DFT-LDA predicts that AlBN2 in Cm (at 12 GPa) has an average electron effective mass of 1.10 m_e. GGA-PBEsol gives Al6As2PSb3 in Cm, monoclinic an average electron effective mass of 0.12 m_e. GGA-PBE gives Mg2AsI in R3m, rhombohedral an average electron effective mass of 0.16 m_e. GGA-PBEsol gives rock salt rubidium fluoride in Fm-3m, cubic (-3% biaxial strain in the (110) plane, other dimensions held) an average electron effective mass of 0.47 m_e. GGA-PBEsol gives BaSr2Sn3O9 in P4/mmm (-3% biaxial strain in the (001) plane) an average electron effective mass of 0.22 m_e. rev-vdW-DF2 gives Cs3RbLi2In2I12 in R3m an average electron effective mass of 0.41 m_e. GGA-PBEsol gives Zr5SiN8 in R-3m, rhombohedral (at 10 GPa) an average electron effective mass of 0.31 m_e. GGA-PBEsol predicts that MgAl2HfO6 in P4/mmm, tetragonal has an average electron effective mass of 0.35 m_e. DFT-LDA gives ordered RbBr0.75Cl0.25 in Im-3m, cubic an average electron effective mass of 0.31 m_e. GGA-PBEsol predicts that cubic zirconium oxide sulfide (+2.25% biaxial strain in the (001) plane) has an average electron effective mass of 0.96 m_e. r²SCAN gives ordered Sn0.5Si0.25Ge0.25O2 in Cmmm, orthorhombic (at 2 GPa) an average electron effective mass of 0.26 m_e. PBEsol+U predicts that Zn7S5Se2 in I-4m2, tetragonal has an average electron effective mass of 0.17 m_e. r²SCAN predicts that ScIn2AlO6 in R3, rhombohedral (on the lattice of ScGa2AlO6) has an average electron effective mass of 0.41 m_e. r²SCAN predicts that Li4VCO6 in C2, monoclinic (remark: doubtful) has an average electron effective mass of 9.22 m_e. GGA-PBE predicts that ordered RbCdCl1.5I1.5 in P-4m2, tetragonal (on the lattice of Cs2Cd2Cl3I3) has an average electron effective mass of 0.16 m_e. DFT-LDA predicts that Pb3HgS4 in R-3m, rhombohedral (remark: doubtful) has an average electron effective mass of 0.16 m_e. PW91 predicts that LaZnPO in P4/nmm, tetragonal has an average electron effective mass of 0.25 m_e. r²SCAN gives HfTi2SiO8 in Pmmm, orthorhombic (at 2.5 GPa) an average electron effective mass of 1.03 m_e. GGA-PBEsol predicts that β-quartz silicon(IV) oxide (+1.5% biaxial strain in the (10-10) plane) has an average electron effective mass of 0.52 m_e. Experiment gives SiO2 (amorphous) an electron mass of 0.5 m_e (film, tunnelling effective mass, thermally grown thin oxide, Fowler-Nordheim tunnelling). GGA-PBE gives ordered Al0.5Ga0.5P in P-4m2, tetragonal (remark: doubtful) an average electron effective mass of 0.36 m_e. GGA-PBE gives a nanosheet of Bi2Sb4Te9 an average electron effective mass of 0.09 m_e. GGA-PBE gives TiSi2O6 in C2, monoclinic (remark: doubtful) an average electron effective mass of 5.12 m_e. r²SCAN predicts that ordered Sn0.25Ge0.25Si0.5O2 in P3m1, trigonal has an average electron effective mass of 0.59 m_e. SCAN predicts that HfGeO4 in Cmmm (on the lattice of HfSiO4) has an average electron effective mass of 0.40 m_e.